{"compound": "tetragonal InRh₂La₂", "space_group": "P4/mbm", "system": "after r2SCAN structural relaxation", "method": "PBEsol + Boltzmann transport with a constant relaxation time", "remark": "the same calculation in r2SCAN missed its lab check on Hall coefficients for a constant mean free path", "ordinary low-field Hall coefficient R_H for B ∥ a at 295 K (negative for electrons) [×10⁻¹⁰ m³/C]": -7.26, "low-field ordinary Hall coefficient R_H at 295 K for B ∥ c [×10⁻¹⁰ m³/C]": -17.2, "ordinary Hall effect (OHE) coefficient averaged over orientations at 295 K (weak field, negative for electrons) [×10⁻¹⁰ m³/C]": -10.6}
{"compound": "cubic Al₄Pt₁₃Y₆", "space_group": "Im-3m", "system": "after r2SCAN structural relaxation", "method": "PBEsol + Boltzmann transport with a constant mean free path", "remark": "the same calculation in r2SCAN missed its lab check", "295 K ordinary Hall coeff. (low field, − for electrons, + for holes) [×10⁻¹⁰ m³/C]": 5.07}
{"compound": "monoclinic molybdenum ditelluride", "system": "relaxed using the r2SCAN functional, b the shortest axis and c the longest", "method": "r²SCAN + Boltzmann transport with a constant relaxation time", "remark": "this method missed its lab check on Hall coefficients for a constant mean free path; without dispersion, so weakly bound layers or chains may lie too far apart; so anisotropic that a polycrystal's value can lie far from the mean", "ordinary Hall effect (OHE) coefficient averaged over orientations at 295 K (weak field, negative for electrons) [×10⁻¹⁰ m³/C]": -95.6}
{"compound": "skutterudite Ru₄LaP₁₂", "system": "after r2SCAN structural relaxation", "method": "r²SCAN with spin–orbit coupling + Boltzmann transport with a constant relaxation time", "remark": "the same calculation in r2SCAN missed its lab check on Hall coefficients for a constant mean free path", "295 K ordinary Hall coeff. (low field, − for electrons, + for holes) [×10⁻¹⁰ m³/C]": 3.72}
{"compound": "cubic Zn₇Ru₉Sb₈", "space_group": "Fm-3m", "system": "after r2SCAN structural relaxation", "method": "r²SCAN + Boltzmann transport with a constant relaxation time", "remark": "this method missed its lab check on Hall coefficients for a constant mean free path; the mean Hall coefficient's sign depends on the scattering that is assumed", "295 K ordinary Hall coeff. (low field, − for electrons, + for holes) [×10⁻¹⁰ m³/C]": -1.17}
{"compound": "hexagonal lanthanum monoiodide", "space_group": "P6₃/mmc", "system": "after r2SCAN structural relaxation", "method": "HSE06 + Boltzmann transport with a constant relaxation time", "remark": "the same calculation in r2SCAN missed its lab check on Hall coefficients for a constant mean free path; the structure isn't fully relaxed; without dispersion, so weakly bound layers or chains may lie too far apart; so anisotropic that a polycrystal's value can lie far from the mean", "ordinary low-field Hall coefficient R_H for B ∥ a at 295 K (negative for electrons) [×10⁻¹⁰ m³/C]": -22.5, "low-field ordinary Hall coefficient R_H at 295 K for B ∥ c [×10⁻¹⁰ m³/C]": -26.4, "ordinary Hall effect (OHE) coefficient averaged over orientations at 295 K (weak field, negative for electrons) [×10⁻¹⁰ m³/C]": -23.8}
{"compound": "cubic Ga₂PdLi", "space_group": "Fm-3m", "system": "after r2SCAN structural relaxation", "method": "LAK + Boltzmann transport with a constant mean free path", "remark": "the same calculation in r2SCAN missed its lab check", "295 K ordinary Hall coeff. (low field, − for electrons, + for holes) [×10⁻¹⁰ m³/C]": 2.48}
{"compound": "orthorhombic Rh₃YSi₂", "space_group": "Imma", "system": "r2SCAN cell and atomic positions, with b > a > c", "method": "r²SCAN with spin–orbit coupling + Boltzmann transport with a constant mean free path", "remark": "the same calculation in r2SCAN missed its lab check; a component's sign depends on the scattering that is assumed; so anisotropic that a polycrystal's value can lie far from the mean", "ordinary low-field Hall coefficient R_H for B ∥ a at 295 K (negative for electrons) [×10⁻¹⁰ m³/C]": -3.32, "low-field ordinary Hall constant at 295 K for a field applied along the b direction (positive if hole-like) [×10⁻¹⁰ m³/C]": 24.8, "low-field ordinary Hall coefficient R_H at 295 K for B ∥ c [×10⁻¹⁰ m³/C]": 29.1, "ordinary Hall effect (OHE) coefficient averaged over orientations at 295 K (weak field, negative for electrons) [×10⁻¹⁰ m³/C]": 16.9}